DFT results

Within r2SCAN+rVV10, trigonal La2O2Te3I2 [P-3m1] is found to have a mass density of 5.87 g cm⁻³, an E_hull (compound itself excluded from the hull) of 127 meV/atom and a cohesion energy of 4.67 eV atom⁻¹. Within r2SCAN+U, MoBO3 [R-3c] is found to have a mass density of 5.06 g cm⁻³ and an E_hull (compound itself excluded from the hull) of -105 meV/atom. orthorhombic barium pernitride [Pbcn] was studied in r2SCAN, where its mass density equals 4.58 g cm⁻³, its E_hull (compound itself excluded from the hull) equals 109 meV/atom, its cohesion energy equals 4.44 eV atom⁻¹ and its density of states at the Fermi level equals 0.22 per eV per atom. tetragonal AlIn2CuLi2Te6 [I-42d] was studied in r2SCAN, where its mass density equals 4.90 g cm⁻³, its E_hull (compound itself excluded from the hull) equals 13 meV/atom and its cohesion energy equals 3.08 eV atom⁻¹. cubic Ga4ON3 [P-43m] was studied in r2SCAN, where its mass density equals 5.90 g cm⁻³, its E_hull (compound itself excluded from the hull) equals 230 meV/atom, its cohesion energy equals 4.27 eV atom⁻¹ and its density of states at the Fermi level equals 0.18 per eV per atom. Within PBEsol, cubic PbPtTi6 [Pm-3] is found to have a mass density of 8.65 g cm⁻³, an E_hull (compound itself excluded from the hull) of 7 meV/atom and a density of states at the Fermi level of 1.16 per eV per atom. WAl2 [P6422] was studied in r2SCAN, where its mass density equals 8.67 g cm⁻³, its E_hull (compound itself excluded from the hull) equals 162 meV/atom, its cohesion energy equals 5.07 eV atom⁻¹ and its density of states at the Fermi level equals 0.73 per eV per atom. tetragonal Ga4AuPt [P4/mmm] was studied in r2SCAN, where its mass density equals 10.23 g cm⁻³, its E_hull (compound itself excluded from the hull) equals -5 meV/atom, its cohesion energy equals 3.83 eV atom⁻¹ and its density of states at the Fermi level equals 0.35 per eV per atom. Within r2SCAN+rVV10, orthorhombic Cs2CdI4 [Pnma] (no spin) is found to have a mass density of 4.38 g cm⁻³ and a cohesion energy of 2.59 eV atom⁻¹. Within r2SCAN, tetragonal Au4ZrHf [P4/mmm] (non-spin-polarized) is found to have a mass density of 15.78 g cm⁻³, a cohesion energy of 4.90 eV atom⁻¹ and a density of states at the Fermi level of 0.475 per eV per atom. Within r2SCAN+rVV10, orthorhombic ZrBa2Te2Se2 [Pbam] is found to have a mass density of 5.40 g cm⁻³, an E_hull (compound itself excluded from the hull) of 36 meV/atom and a cohesion energy of 4.83 eV atom⁻¹. cubic TiHf3N4 [Pm-3m] was studied in r2SCAN, where its mass density equals 11.89 g cm⁻³, its E_hull (compound itself excluded from the hull) equals 42 meV/atom, its cohesion energy equals 7.25 eV atom⁻¹ and its density of states at the Fermi level equals 0.35 per eV per atom.